DFT results

Compound & Space group & System & Theory & Remark & Substitution energy [eV] \\
\hline
CaMg2Bi2 & P-3m1, No. 164 & antimony substitutional on bismuth, on 1 of 12 sublattice sites & PET-OMat-S (machine-learned potential) & - & -0.47 \\
TiMo7 & Cmmm, No. 65 & tantalum substitutional on titanium, on 1 of 4 sublattice sites & MACE-MPA-0 (machine-learned potential) & - & 0.22 \\
Ti2TaVSi4 & Pmm2, No. 25 & lead substitutional on vanadium, on 1 of 4 sublattice sites & DFT (r2SCAN) & - & 3.05 \\
K5CuSb2 & R-3m, No. 166 & sulfur substitutional on antimony, at a (0001) biaxial strain of +1.2% (ordered structure's axes), site fraction 1/8 & DFT (PBEsol) & doubtful & -0.49 \\
ordered Si0.5Ge0.5 & P2_1, No. 4 & antimony substitutional on silicon (site 7 of 8), on 1 of 16 sublattice sites & DFT (r2SCAN) & doubtful & 0.99 \\
SnGe2 & P3m1, No. 156 & indium substitutional on germanium (next to 4 Ge), on 1 of 16 sublattice sites & DFT (r2SCAN) & - & 0.06 \\
GaAl2N3 & P3m1, No. 156 & tin substitutional on aluminum (site 2 of 2), on 1 of 8 sublattice sites & DFT (PBE) & doubtful: it includes the strain energy of another functional's geometry & 4.84 \\
Ba3Sr3P4O16 & C2/m & F substituting for O (site 1 of 6), 1 in 16 & DFT (PBEsol) & - & 2.46 \\
Ta5NbN3 & Cm, No. 8 & oxygen substitutional on nitrogen (site 2 of 2), on 1 of 9 sublattice sites & DFT (r2SCAN) & doubtful: it includes the strain energy of another functional's geometry & -0.37 \\
WVSe2Te2 & P-6m2, No. 187 & arsenic substitutional on tellurium, on 1 of 8 sublattice sites & rVV10 & - & 0.52 \\
SnS2 & I4_1/amd, No. 141 & aluminum substitutional on tin, on 1 of 8 sublattice sites & DFT (PBE) & - & -0.43 \\
ordered NbW0.5Mo0.5S4 & Pmm2, No. 25 & phosphorus substitutional on sulfur (next to 1 Nb and 2 W), on 1 of 16 sublattice sites & DFT (r2SCAN) & doubtful: it includes the strain energy of another functional's geometry & 1.97 \\
cubic SrTiO3 & Pm-3m, No. 221 & lead substitutional on strontium, on 1 of 8 sublattice sites & DFT (PBE) & - & 4.31 \\
WTe2 & - & scandium substitutional on tungsten in a sheet, on 1 of 12 sublattice sites & r2SCAN+rVV10 & doubtful: it includes the strain energy of another functional's geometry & -1.36 \\
InGaAl2Sb4 & Pm & Hg substituting for Al (site 1 of 2), 1 in 8 & DFT (PBE) & - & 0.80 \\
wurtzite ZnS & P63mc & Se substituting for S, 1 in 18 & PBEsol+D3(BJ) & doubtful: it includes the strain energy of another functional's geometry & 0.73 \\
rock-salt InP & Fm-3m & O substituting for P, 1 in 16 & DFT (r2SCAN) & doubtful: it includes the strain energy of another functional's geometry & -2.46 \\
MgZn2S3 & P3m1 & Sn substituting for Zn (site 1 of 2), under +1% of biaxial strain in the (0001) plane ({111} on the underlying cubic axes), 1 in 8 & PBE+D3(BJ) & doubtful: it includes the strain energy of another functional's geometry & 1.94 \\
Sn2S3Se & P3m1 & Sb substituting for Se, 1 in 4 & revPBE+D3(BJ) & - & 1.56 \\
WMo2Si6 & C222, No. 21 & gallium substitutional on silicon (next to 4 Mo, 5 Si and 1 W), on 1 of 24 sublattice sites & DFT (PBEsol) & - & 0.23 \\
SnPtS2Se2 & P3m1 & P substituting for Se (site 1 of 4), 1 in 12 & DFT (PBE) & doubtful: it includes the strain energy of another functional's geometry & 0.66 \\
SnSb2Se2Te2 & R3m, No. 160 & aluminum substitutional on tin, on 1 of 4 sublattice sites & rVV10 & - & 0.07 \\
Ba2ZrNbO6 & P4/mmm, No. 123 & fluorine substitutional on oxygen (next to 2 Nb), on 1 of 24 sublattice sites & SevenNet-0 (machine-learned potential) & - & 0.63 \\
LaAlSi & I41md & Pb substituting for Si, 1 in 10 & DFT (PBE) & doubtful: it includes the strain energy of another functional's geometry & 1.14 \\
GaAlP2 & R3m & In substituting for Al, 1 in 7 & DFT (PBEsol) & - & 0.51 \\
TiTaCo6 & P4/mmm & Zr substituting for Ta, 1 in 4 & DFT (r2SCAN) & doubtful: it includes the strain energy of another functional's geometry & 0.54 \\
CaF2-type PtAl2 & - & tin substitutional on aluminum, on 1 of 16 sublattice sites & DFT (LDA) & doubtful: it includes the strain energy of another functional's geometry & 0.71 \\
ScSbSe2Te & R3m, No. 160 & bromine substitutional on selenium (6-fold site), on 1 of 14 sublattice sites & DFT (LDA) & doubtful: it includes the strain energy of another functional's geometry & 0.02 \\
In6As5Sb & Pm, No. 6 & selenium substitutional on arsenic (site 4 of 5), on 1 of 10 sublattice sites & r2SCAN+rVV10 & doubtful: it includes the strain energy of another functional's geometry & 0.00 \\
Ga5BAs6 & Pmm2, No. 25 & selenium substitutional on arsenic (site 4 of 4), on 1 of 12 sublattice sites & DFT (PBEsol) & - & 0.16 \\
B3 ZnO & - & copper substitutional on zinc, on 1 of 16 sublattice sites & MACE-MPA-0+D3(BJ) (machine-learned potential) & - & 2.41 \\
InGaSe2 & P-3m1 & Zn substituting for Ga, under -1.2% of biaxial strain in the (0001) plane, 1 in 8 & PBE+D4 & doubtful: it includes the strain energy of another functional's geometry & 0.53 \\